First-principles data

Compound  Space group  Case  Method  Remark  Result
Ti4Ni7Ga2  Pbam  -  DFT-PBE  -  unit cell dimension a 5.910 Å; length of lattice vector b 15.73 Å; c-axis lattice parameter 3.658 Å
TlCaBr3  Pm-3m  on the lattice of CsCaBr3  DFT-PBEsol  -  hole conductivity effective mass (directional harmonic mean) 1.429 mₑ
Y3Pd4  R-3  at 2 GPa  DFT-PBE  -  ΔV/V0 -2.055 %
Mn2Sb2Te5  P-3m1  no spin  DFT (r2SCAN)  doubtful: it includes the strain energy of another functional's geometry  energy relative to the FM-initialized state 2736 meV per Mn atom
VCuO4  Imma  +3% uniaxial strain along [001], other dimensions held  DFT (r2SCAN)  -  mean NN distance 1.756 Å; minimum distance from V to its nearest neighbors 1.672 Å; longest V–neighbour distance in the first coordination sphere 1.672 Å
LiFeNbO4  Imma  -  revPBE  -  theoretical band-gap energy 0.00 eV
CsCl-type NdCd  -  +1% biaxial strain in the (110) plane  LAK  -  theoretical band-gap energy 0.00 eV
Li2TaNbO6  R-3  -0.8% biaxial strain in the (0001) plane  DFT-PBEsol  -  hole conductivity effective mass (directional harmonic mean) 1.664 mₑ; ΔE vs. the undeformed cell 1.269 meV per atom; mean biaxial stress (tension positive) -2.010 GPa
Tl2OsBr6  Fm-3m  -  DFT (LDA)  -  net magnetization 0.20 μB/atom
Hf6NiSb2  P-62m  -1% biaxial strain in the (0001) plane  PET-OMat-S (machine-learned potential)  -  volume per atom 20.6 A^3/atom
WMo  Cmmm  +2.4% biaxial strain in the (100) plane  CHGNet 0.3.0 (machine-learned potential)  -  volume per atom 16.3 A^3/atom
TlAsI4  Cmmm  -  PBE0@PBE  -  theoretical minimum direct band gap 1.591 eV